Computed values

formula; space group; theory; largest long-lived d-shell local moment in the paramagnetic state [μ_B]; max. instantaneous d moment [μ_B]
Ir₇Ni; No. 225; PBEsol+DMFT; 0.327; 1.038
TaMo3S6Se2; P-6m2; PBEsol+DMFT; 0.047; 1.740